r²SCAN run on CaLaCuSi3 in Fmmm finished: ε2^inter(0.5 eV) = 19, ε2^inter(0.75 eV) = 18, ε2^inter(1 eV) = 17, ε2^inter(1.25 eV) = 12, ε2^inter(1.5 eV) = 14, ε2^inter(2 eV) = 15
r²SCAN run on Sc4GeC2Bi in P-6m2 finished: ε2^inter(3 eV) = 9.9, ε2^inter(5 eV) = 8.6